formula  symmetry  case  method  remark  result
triclinic H8CdC4N6S4  No. 2  neutral C-site vacancy (2-fold site), supercell size: 46 atoms  rev-vdW-DF2  -  total spin moment ms of the cell 2 μ_B; largest local magnetic moment (spin contribution) 0.636 μ_B
α-cristobalite SiO2  P41212  C substituting for O, 12.5% C  r²SCAN  -  total spin moment ms of the cell 2 μ_B; largest local magnetic moment (spin contribution) 1.047 μ_B
hexagonal BaNiO3  No. 186  substitutional Ta impurity at the Ba site, substitution level 1/6  BLYP  -  total spin moment ms of the cell 3 μ_B; largest local magnetic moment (spin contribution) 0.741 μ_B
rhombohedral GaAl4As2Sb3  No. 160  substitutional Zn impurity at the Ga site, doped with 25% zinc  r²SCAN  doubtful: the moment doesn't fit the electron count, so bands are partly filled on this k-mesh  total spin moment ms of the cell 0.556 μ_B; largest local magnetic moment (spin contribution) 0.057 μ_B
rhombohedral Pt3Ni5  No. 160  substitutional Ag impurity at the Ni site (site 3 of 5), doped with 5% silver  r²SCAN  doubtful: differences from other cells or methods may come from unequal k-meshes, smearings or other settings  total spin moment ms of the cell 18.29 μ_B
kesterite Cu2ZnGeS4  I-4  Ir substituting for Ge, 1 in 4  HSE06  doubtful  total spin moment ms of the cell 1 μ_B; largest local magnetic moment (spin contribution) 0.642 μ_B
Cd5ZnSe2Te4  P3m1  As substituting for Te (site 2 of 4), 1 in 16  r²SCAN  doubtful  total spin moment ms of the cell 0.489 μ_B; largest local magnetic moment (spin contribution) 0.093 μ_B
orthorhombic perovskite KNbO3  -  substitutional C impurity at the O site (6-fold site), substitution level 1/18  AK13  -  total spin moment ms of the cell 1.998 μ_B
monoclinic Sn2Si3C2Ge3  No. 5  substitutional Fe impurity at the Sn site, substitution level 1/6  BLYP  -  total spin moment ms of the cell 2.001 μ_B; largest local magnetic moment (spin contribution) 2.146 μ_B
pinchite (Hg5O4Cl2)  -  neutral Hg-site vacancy (site 3 of 3), supercell size: 44 atoms  PBEsol  doubtful: the moment doesn't fit the electron count, so bands are partly filled on this k-mesh  total spin moment ms of the cell 1.275 μ_B; largest local magnetic moment (spin contribution) 0.133 μ_B
Sr2CaSnTe4  P2/m  Al substituting for Sn, 1 in 4  HLE17  -  total spin moment ms of the cell 1 μ_B; largest local magnetic moment (spin contribution) 0.277 μ_B
As2O3  C2  Ge substituting for As, 1 in 12  LDA  -  total spin moment ms of the cell 1 μ_B; largest local magnetic moment (spin contribution) 0.575 μ_B
monoclinic LaTaO4  -  substitutional Pb impurity at the Ta site, doped with 25% lead  AM05  -  total spin moment ms of the cell 1 μ_B; largest local magnetic moment (spin contribution) 0.409 μ_B
In6AlP2As5  Cm  neutral Al-on-P antisite (next to 4 In), 42-atom cell  r²SCAN  doubtful: the moment doesn't fit the electron count, so bands are partly filled on this k-mesh  total spin moment ms of the cell 1 μ_B; largest local magnetic moment (spin contribution) 0.154 μ_B
orthorhombic CsMg2Zn2As3  No. 47  neutral As self-interstitial, supercell size: 32 atoms  LDA  doubtful  total spin moment ms of the cell 0.333 μ_B; largest local magnetic moment (spin contribution) 0.094 μ_B
β2-Na2ThF6  -  substitutional O impurity at the F site (3-fold site), substitution level 1/18  rMS-RPBEl  -  total spin moment ms of the cell 1.001 μ_B; largest local magnetic moment (spin contribution) 0.734 μ_B